Calculated properties

excess carbon atom in a-Ir45Ta55, in one cell, at the highest saddle of the easiest endless path, with nearby atoms Ir 1.99, Ta 2.06, Ta 2.12 Å away, without zero-point energy by r²SCAN (remark: not checked against measurements; for H in metallic glasses such barriers are mostly above the measured ones; a learned potential made the glass) -> activation energy of permeation (per atom, from diamond) 1.40 eV, activation energy of diffusion 3.02 eV
an extra He atom in amorphous Ti37Al27C36, in one cell, at the highest saddle of the easiest endless path, with nearby atoms Al 2.14, Al 2.15, Al 2.20, C 2.24, C 2.35, Ti 2.51, Ti 2.53, Ti 2.95, Ti 3.17, Ti 3.20 Å away, without zero-point energy by PBEsol on rescaled r2SCAN geometries (remark: not checked against measurements; a cell of the glass isn't fully settled; the settled glass's own saddles weren't calculated, which makes the barrier unsure; for H in metallic glasses such barriers are mostly above the measured ones; a learned potential made the glass) -> activation energy of permeation (per atom, from He gas) 2.56 eV
excess oxygen atom in a-W39Si23N38, in one cell, at the highest saddle of the easiest endless path, with nearby atoms Si 1.70, Si 1.76, Si 1.83, W 2.42 Å away, without zero-point energy by r²SCAN (remark: not checked against measurements; a cell of the glass isn't fully settled; the settled glass's own saddles weren't calculated, which makes the barrier unsure; a lower path may have been missed; for H in metallic glasses such barriers are mostly above the measured ones; a learned potential made the glass) -> activation energy of permeation (per atom, from triplet O2 gas) -0.18 eV
excess nitrogen atom in a-W64B20N16, in one cell, at the highest saddle of the easiest endless path, with nearby atoms B 1.47, B 1.48, W 2.13, W 2.14, W 2.31 Å away, without zero-point energy by RPBE on rescaled r2SCAN geometries (remark: not checked against measurements; exchange with the host's own atoms wasn't searched, and may be easier; for H in metallic glasses such barriers are mostly above the measured ones; a learned potential made the glass) -> activation energy of permeation (per atom, from N2 gas) 1.78 eV, activation energy of diffusion 2.18 eV
excess sulfur atom in a-Ti37Al27C36, in one cell, at the highest saddle of the easiest endless path, with nearby atoms Al 2.23, Al 2.33, Al 2.36, Ti 2.39, Ti 2.66 Å away, without zero-point energy by PBEsol on rescaled r2SCAN geometries (remark: not checked against measurements; for H in metallic glasses such barriers are mostly above the measured ones; a learned potential made the glass) -> activation energy of permeation (per atom, from triplet S2 gas) -0.19 eV
an extra C atom in amorphous W4N, in one cell, at the highest saddle of the easiest endless path, with nearby atoms W 1.93, W 1.98, W 2.18, W 2.23, W 2.36 Å away, without zero-point energy by PBEsol on rescaled r2SCAN geometries (remark: not checked against measurements; for H in metallic glasses such barriers are mostly above the measured ones; a learned potential made the glass) -> activation energy of permeation (per atom, from diamond) 1.80 eV, activation energy of diffusion 2.98 eV
excess oxygen atom in a-Ru72B28, mean over cells, without zero-point energy by r²SCAN (remark: not checked against measurements; an unconverged hop may be higher; leaves out a cell with no converged saddle; for H in metallic glasses such barriers are mostly above the measured ones; a learned potential made the glass) -> activation energy of permeation (per atom, from triplet O2 gas) 1.01 eV
excess carbon atom in a-Ru37Ta37N26, in one cell, at the highest saddle of the easiest endless path, with nearby atoms Ru 1.83, Ru 1.88, Ru 2.02, Ru 2.11 Å away, without zero-point energy by RPBE on rescaled r2SCAN geometries (remark: not checked against measurements; an unconverged hop may be higher; for H in metallic glasses such barriers are mostly above the measured ones; a learned potential made the glass) -> activation energy of permeation (per atom, from diamond) 1.41 eV, activation energy of diffusion 1.69 eV